| Formula | Symmetry | Case | Method | Remark | Result |
|---|---|---|---|---|---|
| trigonal TaNbCN | No. 156 | - | PET-OMat-S (machine-learned potential) | - | shear modulus (Hill average) 182.0 GPa; Young's modulus (Hill average) 454.5 GPa; elastic constant C11 536.6 GPa; elastic constant C12 172.0 GPa; elastic constant C13 149.7 GPa; elastic constant C33 716.1 GPa |
| monoclinic titanium niobium tantalum carbide (TiNb$_2$TaC$_4$) | No. 10 | +1.6% (010) biaxial strain | r2SCAN meta-GGA | - | volume 11.2 Å³/atom |
| rhombohedral lanthanum yttrium aluminum oxide (LaYAl$_2$O$_6$) | No. 155 | -1.2% uniaxial deformation along [0001] | revPBE | - | mean electron mass 1.36 m_e |
| TiSiC2 | P3m1 | - | GGA-PBE | - | elastic Debye temperature 707.3 K |
| tetragonal ordered FeS$_{0.25}$Te$_{0.75}$ | No. 107 | - | PBE+D3(BJ) | - | density of states within about 0.2 eV of the Fermi level 0.703 states/eV per atom; spin polarisation near the Fermi level 13.81 %; largest spin moment on one atom 1.837 μB |
| rhombohedral LaTaO$_2$Te$_2$ | No. 166 | - | GGA-PBEsol | - | volume 19.6 Å³/atom |
| Ga5AlP6 | P3m1 | +1% uniaxial strain along [1-100], other dimensions held | GLLB-SC | - | hole mass (harmonic mean over directions) 0.306 m_e |
| trigonal aluminum indium nitride (Al$_5$InN$_6$) | No. 157 | +3% (0001) biaxial strain | PET-OMAD-S (machine-learned potential) | without LO-TO splitting | top optical phonon 704 cm-1 |